With r2SCAN+rVV10, we obtain for CsReBr₆ (C2/c, No. 15) a plasma frequency of 0.86 eV, a rms Fermi velocity of 1.40 ×10⁵ m/s, a resistivity times mean free path of 100 ×10⁻¹⁶ Ω m², a lowest plasma frequency of 0.45 eV, a highest plasma frequency of 1.11 eV and a resistivity times mean free path along best axis of 59.5 ×10⁻¹⁶ Ω m². With DFT-r2SCAN, we obtain for KTl(HF2)2 (I422) an energy above hull of 7 meV/atom, a cohesive energy of 3.51 eV/atom, a density of 4.62 g/cm³ and a formation energy with spin-orbit coupling of -2.096 eV/atom. With DFT-r2SCAN, we obtain for HfZrSi (Fmmm, No. 69) a quadrupole coupling size (Zr) of 17.8 MHz, a highest NQR line (Zr) of 5.31 MHz, a field gradient Vzz (Si) of 4.53 ×10²¹ V/m² and a field gradient's asymmetry (Si) of 0.03. Calculations on K₃DyY₂Se₆ (C2/m, No. 12) with DFT-HSE06 (remark: 4f levels left out) yield a calculated least direct gap of 3.28 eV. Calculations on ScZrFe₂Si₂C (Cm, No. 8) with DFT-r2SCAN yield a mean Bader basin volume (Sc) of 10.5 Å³, a mean Bader basin volume (Zr) of 13.6 Å³, a mean Bader basin volume (Fe) of 12.7 Å³, a mean Bader basin volume (Si) of 17.0 Å³ and a mean Bader basin volume (C) of 12.0 Å³. Calculations on ordered K₀.₅Na₀.₅CoCl₃ (C2/c, No. 15) with r2SCAN+U+rVV10 yield an electrons per atom (filled shells, K 3p) of 6.0, a band centre from the valence band top (filled shells, K 3p) of -11.61 eV, an electrons per atom (filled shells, Co 3d) of 7.2, a band centre from the valence band top (filled shells, Co 3d) of -2.88 eV, an electrons per atom (filled shells, Cl 3p) of 5.7 and a band centre from the valence band top (filled shells, Cl 3p) of -1.77 eV. With r2SCAN+rVV10 shifted to the HSE06 gap, we obtain for HgIn2Te2Se2 (P1) a refractive index at long wavelengths of 2.94, an electronic permittivity of 8.62, a refractive index at 589 nm of 3.42, a birefringence at long wavelengths of 0.153, a birefringence at 589 nm of 0.274 and an onset of direct absorption at 1 per μm of 1.36 eV. Calculations on YScCu₂ (Amm2, No. 38) with DFT-r2SCAN yield a width of hyperbolic range of 0.00 eV and a mean interband ε2 from 800 to 2500 nm of 41. Calculations on ScMg₂Au₄Zn (R-3m, No. 166) with DFT-r2SCAN yield a colour CIELAB (L*) of 85, a colour CIELAB (a*) of 1, a colour CIELAB (b*) of 1 and a colour CIELAB (C*) of 1. With r2SCAN+rVV10, we obtain for BiN₂F₅ (Immm, No. 71) an electron density of states mass of 1.7 m_e, an effective density of conduction states at 300 K of 5.5e+19 per cm³, a hole mass of 10 m_e, a hole density of states mass of 27 m_e, an effective density of valence states at 300 K of 3.4e+21 per cm³ and a distance to the next valence band of 0.00 eV. With r2SCAN+U+rVV10 shifted to the HSE06 gap, we obtain for FrMnBr₃ (P6₃/mmc, No. 194) a refractive index at long wavelengths of 1.86, an electronic permittivity of 3.44, a refractive index at 589 nm of 1.89, a birefringence at long wavelengths of 0.018, a birefringence at 589 nm of 0.020 and a Abbe number of 32. With DFT-r2SCAN, we obtain for Tl₂(BF₄)F₄ (C222, No. 21) a formation energy of -2.3 eV per atom. Calculations on CaUAs₂ (R-3m, No. 166) with r2SCAN+rVV10 yield a mean Bader basin volume (Ca) of 14.2 Å³, a mean Bader basin volume (U) of 21.8 Å³ and a mean Bader basin volume (As) of 33.7 Å³. Calculations on AgZn₂Ga (Imm2, No. 44) with DFT-r2SCAN yield a reflectance (450 nm) of 79 %, a reflectance (550 nm) of 79 %, a reflectance (633 nm) of 81 % and a reflectance (650 nm) of 81 %. With DFT-r2SCAN, we obtain for ScAm(BO₃)₂ (R-3, No. 148) a formation energy of -3.1 eV per atom. Calculations on Pt₂CuSn₄ (R-3m, No. 166) with DFT-r2SCAN yield an elastic constant (C11) of 143 GPa, an elastic constant (C12) of 88.5 GPa, an elastic constant (C13) of 74.0 GPa, an elastic constant (C33) of 187 GPa, an elastic constant (C44) of 34.9 GPa and an elastic constant (C14) of -1.2 GPa. Calculations on LaPdBN (P4/nmm, No. 129) with DFT-r2SCAN yield a bulk modulus of 151 GPa. With DFT-r2SCAN, we obtain for ZrCoAl₃ (Pnma, No. 62) a permittivity at 633 nm (ε1) of 5.0 and a permittivity at 633 nm (ε2) of 17. Calculations on RhAsSe (Pca2₁, No. 29) with r2SCAN shifted to the HSE06 gap yield a refractive index at 589 nm (along a) of 5.47, a refractive index at 589 nm (along b) of 5.58 and a refractive index at 589 nm (along c) of 5.58. With DFT-r2SCAN, we obtain for Rh₂Te (Pnma, No. 62) a resistivity times mean free path along worst axis of 78.4 ×10⁻¹⁶ Ω m². With DFT-r2SCAN, we obtain for SrUO₄ (Pbcm, No. 57) a hole mass (along b) of 1.8 m_e, a hole mass (along c) of 2.6 m_e and a hole mass (along a) of 3.7 m_e. With DFT-r2SCAN, we obtain for Pr₂Ti₃O₈Cl₂ (Pbcn, No. 60) a formation energy of -3.4 eV per atom. Calculations on Y₅Fe (C2/m, No. 12) with DFT-r2SCAN yield a shear modulus of 26.9 GPa, a Young's modulus of 66.8 GPa, a Poisson ratio of 0.24, a density of 4.72 g/cm³, a hydrostatic bulk modulus of 43.1 GPa and a universal anisotropy index of 0.29. Calculations on PtTiS4 (C2/m) with r2SCAN+rVV10 yield a formation energy of -0.9 eV per atom.